Computed values

Within rev-vdW-DF2, the reaction CoCp(CO)2(g) + 1/2 CH3CH2OH(g) → Co(s) + CpH(g) + 1/2 CH3CHO(g) + 2 CO(g) (remark: this method missed its lab check, putting depositions too far uphill) is found to have a ΔE_el for the reaction of 2.19 eV, a Gibbs free energy change at 200 °C for gaseous reactants and products each at 1 bar of 0.58 eV, a Gibbs free energy change at 300 °C for gaseous reactants and products each at 1 bar of 0.28 eV and a Gibbs free energy change at 400 °C for gaseous reactants and products each at 1 bar of -0.01 eV.
Within r2SCAN+rVV10, the band of the antisymmetric C-H stretch of CH2 bonded to two C (mixed with the antisymmetric C-H stretch of CH2 bonded to C and Si; antisymmetric C-H stretch of CH3 bonded to C; one mode per cell) at the reacting site after the step O-H* + Si(nPr)Cl3 → O-Si(nPr)Cl2* + HCl on hydroxylated α-Al2O3(0001), with 15.3 bridging OH per nm² (1.4 nm² cell) (remark: the product may have lower forms) is found to have an avg. bond length (stretching bonds) of 1.094 angstrom, a longitudinal Cartesian force constant between the bonded atoms of 29.5 eV/Å² and a participation of the named motion in the band of 57 %.